First-principles data

Calculations on tetragonal cadmium lead phosphide CdPbP2 (space group P-4m2) with DFT (LDA) (remark: doubtful: it includes the strain energy of another functional's geometry) yield a formation energy from the elements of 0.12 eV atom⁻¹.

With r2SCAN+D3(BJ), we obtain for K2Ga2S3Se (space group R3m) (on the lattice of Tl2Ga2S3Se) a DOS near EF (about ±0.2 eV) of 0.849 states/eV per atom.

With DFT-PBEsol, we obtain for trigonal cerium silver gold silicide Ce2AgAuSi2 (space group P3m1) (uniaxial strain ε = -1.5% along [1-100]) a length of lattice vector a of 4.275 Å, a cell length c of 7.931 Å, a mass per unit volume of 8.416 g cm⁻³, a nearest-neighbor distance averaged over all atoms of 2.692 Å, a d_min(Au–first shell) of 2.469 Å and a longest Au bond length in the first coordination shell of 2.483 Å.

Calculations on monoclinic Cu2HgSnS3Se (space group Cm) with DFT-r2SCAN yield a formation energy from the elements of -0.37 eV atom⁻¹.

With BEEF-vdW, we obtain for orthorhombic copper mercury tin telluride Cu2HgSnTe4 (space group Ama2) a formation energy from the elements of -0.11 eV atom⁻¹.

Calculations on rhombohedral Ba6Mn2N6O (space group R-3) with DFT-PBEsol yield a wavenumber of the lowest-lying optical phonon at the Brillouin zone centre (negative if imaginary) of 56.20 cm⁻¹.

Calculations on orthorhombic uranium cobalt silicide UCo2Si2 (space group Fmmm) ((001) plane strained biaxially by +3%) with DFT (LDA) yield a DOS near EF (about ±0.4 eV) of 1.719 states/eV per atom, a spin polarisation in the vicinity of the Fermi level of 5.46 % and a maximum atom-resolved spin moment of 1.151 μ_B.

With MACE-MPA-0 (machine-learned potential), we obtain for Mn5Fe3 (space group Cmmm) a formation energy from the elements of 0.01 eV atom⁻¹.

With DFT-r2SCAN, we obtain for tetragonal NiSiP2 (space group P-4m2) ((001) plane strained biaxially by -1%) a calculated E_gap of 0.00 eV.

Calculations on Pb2CaB2Se6 (space group C2/m) with DFT-HSE06 yield a calculated E_gap of 1.48 eV.

Calculations on orthorhombic Nb5VCoCu intermetallic (space group Pmm2) with OFR2 yield a calculated E_gap of 0.00 eV.

Calculations on tetragonal Ru4NiAl3 intermetallic (space group P4/mmm) with DFT-PBEsol yield a mass per unit volume of 8.781 g cm⁻³, a nearest-neighbor distance averaged over all atoms of 2.547 Å, a length of lattice vector a of 4.164 Å, a cell length c of 5.932 Å and a Ni-site bond length averaged over the 8 nearest neighbours of 2.538 Å.

With r2SCAN+rVV10, we obtain for ZrMo2S8 (space group C2/m) a length of lattice vector a of 10.91 Å, a lattice constant b of 7.449 Å, a cell length c of 6.178 Å, a mass per unit volume of 3.579 g cm⁻³, a nearest-neighbor distance averaged over all atoms of 2.239 Å and a β (conventional cell) of 94.60 deg.

Calculations on CuAgC4N6 (space group Amm2) (-1% biaxial strain in the (001) plane) with PET-OMat-S (machine-learned potential) (remark: doubtful: it relaxed to a cell whose proportions differ from the given one's by over 8%) yield an average volume per atom of 17.8 Å^3/atom.

Calculations on rhombohedral In4BNSb4 (space group R3m) with DFT-r2SCAN yield a mass per unit volume of 5.879 g cm⁻³, a nearest-neighbor distance averaged over all atoms of 2.483 Å, a length of lattice vector a of 4.223 Å, a cell length c of 53.29 Å and a d_avg (Sb site to first-shell neighbours) of 2.675 Å.

With PET-OMAD-S (machine-learned potential), we obtain for La2AgGa (space group Fm-3m) an average volume per atom of 26.1 Å^3/atom.

Calculations on rhombohedral rubidium potassium copper antimonide RbK4CuSb2 (space group R-3m) with DFT-PBEsol yield a K0 of 17 GPa.

With DFT-PBEsol, we obtain for tetragonal Ni5Cu intermetallic (space group P4/mmm) an average volume per atom of 10.5 Å^3/atom.

With DFT-r2SCAN, we obtain for cubic AsTe (space group Fm-3m) (shear strain of +2.4% between the [001] and [110] directions) a nearest-neighbor distance averaged over all atoms of 2.952 Å, a d_min(As–first shell) of 2.952 Å and a longest As bond length in the first coordination shell of 2.952 Å.

Calculations on Fe3Co3Pt2Ni2 (space group P4mm) with MACE-MPA-0 (machine-learned potential) (remark: without LO-TO splitting) yield a top zone-centre optical mode of 248 cm⁻¹.

Calculations on trigonal ordered Ba1.5Sr0.5GeO3 (space group P-3m1) with DFT-PBEsol yield a Debye temperature from elastic constants of 196.7 K.

With rev-vdW-DF2, we obtain for monoclinic ordered CuVSe1.5S1.5 (space group Pm) (uniaxial strain ε = +1.5% along [001]) a DOS near EF (about ±0.2 eV) of 0.615 states/eV per atom, an energy relative to the unstrained structure of 1.123 meV/atom and a σ_uniaxial (tensile > 0) of 1.240 GPa.

Calculations on CdZnSeTe (space group P4/nmm) with PET-MAD-S 1.6 (machine-learned potential) yield a formation energy from the elements of -0.45 eV atom⁻¹.

With PBEsol+DMFT, we obtain for tetragonal Y2Co4Si3P (space group P4mm) (uniaxial strain ε = -1% along [110]) a long-time d-shell moment in the paramagnet (maximum over sites) of 0.286 μ_B, a maximum short-time (τ = 0) d-shell moment of 1.382 μ_B and a ratio of the quasiparticle effective mass to the band mass of 1.394.

Calculations on monoclinic ordered Ga2S0.5Se2.5 (space group C2/m) with DFT-PBEsol yield an average volume per atom of 20.9 Å^3/atom.

With PBEsol+DMFT, we obtain for PdO2F (space group C2221) (+3% biaxial strain in the (010) plane, other dimensions held) a long-time d-shell moment in the paramagnet (maximum over sites) of 0.766 μ_B and a maximum short-time (τ = 0) d-shell moment of 1.288 μ_B.

With HSE06+D3(BJ), we obtain for monoclinic C10H6B2F4N4 (space group C2/m) a calculated E_gap of 4.98 eV.

With DFT-PBEsol, we obtain for Si4Se5O (space group C2/m) a formation energy from the elements of -0.24 eV atom⁻¹.

Calculations on C3H5N5 (space group P21/c) with PET-OMat-S+D3(BJ) (machine-learned potential) yield a wavenumber of the lowest-lying optical phonon at the Brillouin zone centre (negative if imaginary) of 39.67 cm⁻¹.

Calculations on a sheet of SnMoS4 (+3.2% biaxial strain in its plane) with DFT-PBEsol yield an energy relative to the unstrained structure of 15.43 meV/atom and a mean in-plane stress (σxx + σyy)/2 (negative in compression) of 2.313 N/m.

Calculations on trigonal Pb3S2Te (space group P-3m1) with PBE0 yield a calculated E_gap of 1.35 eV.

Calculations on orthorhombic magnesium zirconium nitride MgZr4N5 (space group Immm) ((001) plane strained biaxially by -1.5%) with r2SCAN+SOC yield an average volume per atom of 11.5 Å^3/atom.